DFT results

According to PET-OMat-S (machine-learned potential), Ag_{In} in Rh₂InSi (space group P4/mmm, tetragonal) (substituted fraction x = 1/8) has a substitution energy of -0.25 eV.
At the HSE06+D3 level, a nanosheet of PtS₂Cl₂ (space group C2/m, monoclinic) (3-layer-thick film) shows a calculated band gap of 1.39 eV.
According to r2SCAN+D3(BJ)-ATM, Si_{Zn} (12-fold site) in Zr₃Zn₃N (space group Fd-3m, cubic) (substituted fraction x = 1/12) has a density of states within about 0.4 eV of the Fermi level of 0.576 states/eV per atom.
At the r2SCAN meta-GGA level, the (110) surface of Sc3NiZn2 (space group P4/mmm) (9.1 Å film) shows a mean distance to the nearest neighbour of 2.689 Å, a distance between the film's outermost nuclei of 7.076 Å and a shortest distance between two atoms of 2.520 Å.
At the DFT-LDA level, Cs₂Cu₂Cd₂Se₃S (space group Cm, monoclinic) shows a volume of 26.8 Å³/atom.
According to HSE06 hybrid DFT, Mg₃Au₂Zn₄ (space group C2/m, monoclinic) has a density of states within about 0.2 eV of the Fermi level of 0.281 states/eV per atom.
According to r2SCAN+D3(BJ), Ge substituting for Si in a sheet of ScSiSe3 (1 in 8) has an ionization energy of 6.46 eV.
According to HSE06 hybrid DFT, a (110) thin film of Y₄PtIn₃ (ca. 10 Å thick, in the ordered crystal's own setting, outermost Y sites occupied by Lu) (remark: doubtful: this k-mesh is coarse for a metal) has a work function of 3.70 eV.
At the optB86b-vdW level, Bi_{Sn} in SnTe₂ (space group P6₃mc, hexagonal) (substituted fraction x = 1/8) shows a density of states within about 0.4 eV of the Fermi level of 0.596 states/eV per atom.
According to DFT (PBEsol), Pd substituting for Pt in PtNi3CuAl3 (space group P4mm) (1 in 4) has a substitution energy of 0.08 eV.
According to r2SCAN+D3(BJ), Mg₁₄InSn (space group P4/mmm, tetragonal) has a density of states within about 0.4 eV of the Fermi level of 0.382 states/eV per atom.
According to EAM (force field), the FeCo₄(110) surface (space group I4/m, tetragonal) (d_slab = 13.2 Å) has a surface energy of 2.22 J/m2.
According to HISS, the LaY₅As₆(010) surface (space group C2/m, monoclinic) (d_slab = 18.5 Å) has a density of states within about 0.2 eV of the Fermi level of 0.103 states/eV per atom.
According to HSE06 hybrid DFT, the CsVI₃(10-10) surface (space group P6₃/mmc, hexagonal) (d_slab = 20.7 Å) (remark: not the ground state) has an ionization energy of 5.09 eV.
At the HSE06 hybrid DFT level, ReMoAu₁₀ (space group Imm2, orthorhombic) (remark: doubtful) shows a formation energy of 0.33 eV/atom.
According to HSEsol, the Mn₃Pt(311) surface (space group Pm-3m, cubic) (d_slab = 5.4 Å) (remark: doubtful: it includes the strain energy of another functional's geometry) has a surface energy of 0.49 J/m2.
At the r2SCAN+rVV10 level, Zr_{Pd} in pyrite-type PdN₂ (substituted fraction x = 1/16) shows a substitution energy of -2.58 eV.
At the r2SCAN meta-GGA level, Cu₂Al₂STe₃ (space group C2, monoclinic) shows a lattice constant a of 12.92 Å, a lattice constant b of 5.853 Å and a lattice constant c of 5.862 Å.
At the DFT-LDA level, Cu_{Cd} in Rb₂MgCdF₆ (space group Fm-3m, cubic) (substituted fraction x = 1/4) shows a net spin moment of the cell of 1 μB and a largest spin moment on one atom of 0.734 μB.
According to DFT (PBEsol), the Sc₂GeS(10-10) surface (space group R-3m, rhombohedral) (d_slab = 6.4 Å) has a surface energy of 1.60 J/m2.
According to LAK, ordered MgSb₀.₅As₁.₅ (space group Cmc2₁, orthorhombic) (remark: doubtful: it includes the strain energy of another functional's geometry) has a formation energy of -0.32 eV/atom.
At the DFT (PBEsol) level, the CoFe(110) surface (space group Pm-3m, cubic) (d_slab = 5.9 Å) shows a net magnetic moment of 2.24 μB/atom.
According to PET-OMAD-S+D3(BJ) (machine-learned potential), Zn₅In₂TeSe₇ (space group Cm, monoclinic) has a shear modulus (Hill average) of 23.18 GPa, a Young's modulus (Hill average) of 60.58 GPa, a highest zone-centre vibration of the computed cell of 245.2 cm⁻¹, an energy of mixing from Zn5In2Se8 and Zn5In2Te8 in the I-4m2 structure of 4.413 meV/atom, a Poisson's ratio (Hill average) of 0.307 and a longitudinal speed of sound in a polycrystal of 3.814 km/s.
At the HSE06 hybrid DFT level, a (110) thin film of MgSc₃Pd₂ (t ≈ 12 Å, outermost Mg atoms replaced with Zn) shows a work function of 3.43 eV.
According to HISS, YSc₂Al (space group P4/mmm, tetragonal) has a density of states within about 0.4 eV of the Fermi level of 0.981 states/eV per atom.
According to HSE06 hybrid DFT, Sn₄Ge₄Se₇S (space group P1, triclinic) has a calculated band gap of 1.30 eV.
According to r2SCAN meta-GGA, the Ba₂NiO₄(001) surface (space group I4/mmm, tetragonal) (d_slab = 6.4 Å) has a work function of 3.10 eV.
According to SevenNet-0 (machine-learned potential), Si substituting for Ge in Na2BeGeSe4 (space group I-4) (1 in 4) has a substitution energy of -0.49 eV.
According to DFT (PBEsol), a neutral Ga vacancy (next to 2 Ga) in La3Ga3Ge (space group Imm2) (35-atom cell) has a density of states within about 0.4 eV of the Fermi level of 0.832 states/eV per atom.
At the HSE06+D3 level, a sheet of SnGeS2Se2 (space group Cm) (4 layers) (remark: doubtful) shows an electron affinity of 5.16 eV.
At the vdW-DF-cx level, V_{Al}⁰ (site 4 of 4) in Ca₃LaAl₈ (space group R3m, rhombohedral) (48 atoms/cell) shows a density of states within about 0.4 eV of the Fermi level of 0.533 states/eV per atom.
At the HSE06 hybrid DFT level, NiAu₂ (space group I4/mmm, tetragonal) shows a calculated band gap of 0.00 eV.